Relaxed structures from a DFT study of these cases:
- solid Cr(C4H6)(CO)4 (C4H6 has SMILES C=CC=C); molecular crystal
- gaseous Cr(C4H6)(CO)4 (C4H6 has SMILES C=CC=C)

They can include metastable forms, forms that only their symmetry keeps from distorting, and reference structures, such as a clean host or a free molecule. Many lattices were held, and may come from another functional.

The crystal (Cr(C4H6)(CO)4), relaxed in rev-vdW-DF2 with the lattice free:
{"group": "P-1", "cell": {"a": 6.377, "b": 6.689, "c": 10.92, "alpha": 82.81, "beta": 81.4, "gamma": 70.05}, "sites": [["C", "2i", 0.1176, 0.6062, 0.344], ["C", "2i", 0.1337, 0.1653, 0.3137], ["C", "2i", 0.1852, 0.1908, 0.1855], ["C", "2i", 0.2182, 0.5927, 0.1225], ["C", "2i", 0.4091, 0.9264, 0.7969], ["C", "2i", 0.4142, 0.1467, 0.13], ["C", "2i", 0.4412, 0.4809, 0.7812], ["C", "2i", 0.4502, 0.2982, 0.4071], ["Cr", "2i", 0.3344, 0.4004, 0.2542], ["H", "2i", 0.0407, 0.7724, 0.6454], ["H", "2i", 0.052, 0.267, 0.126], ["H", "2i", 0.2406, 0.9343, 0.8395], ["H", "2i", 0.2453, 0.0434, 0.372], ["H", "2i", 0.417, 0.029, 0.7118], ["H", "2i", 0.4447, 0.1917, 0.031], ["O", "2i", 0.0222, 0.2642, 0.5999], ["O", "2i", 0.1474, 0.7312, 0.0474], ["O", "2i", 0.2946, 0.41, 0.8085], ["O", "2i", 0.4762, 0.7503, 0.498]]}

A free molecule (8 C, 1 Cr, 6 H and 4 O atoms), relaxed in rev-vdW-DF2:
19
pbc="F F F"
H -2.031 0.431 1.77
H -1.907 1.358 0.184
H -0.555 1.841 -1.348
H 1.189 1.58 -1.88
H 0.331 0.968 2.302
H 1.933 1.54 0.486
O 2.371 -1.586 1.592
O -2.179 -0.683 -2.137
O -1.304 -2.915 1.138
O 1.709 -1.839 -2.278
C 1.5 -1.129 0.968
C -1.326 -0.589 -1.355
C -0.76 -2.01 0.647
C 1.073 -1.355 -1.43
C -1.388 0.846 0.993
C 0.446 1.501 -1.086
C -0.054 1.126 1.293
C 0.872 1.457 0.243
Cr 0.08 -0.542 -0.1
